substitutional Ta–Te vacancy complex, with Ta at the Mo site, in freestanding monolayer 2H-MoTe2 was studied in r2SCAN+rVV10 (remark: a lower bound, as the guest's own compounds aren't counted; not checked against measurements), where its formation energy in charge state 0, Mo-rich conditions, with Ta in equilibrium with bcc Ta equals 1.92 eV and its formation energy in charge state 0, Te-rich conditions, with Ta in equilibrium with bcc Ta equals 1.59 eV.
Within r2SCAN+rVV10, substitutional Zr–Se vacancy complex, with Zr at the W site, in freestanding monolayer 2H-WSe2 (remark: not checked against measurements) is found to have a formation energy when neutral (from hcp Zr, bcc W and solid Se) of 1.52 eV.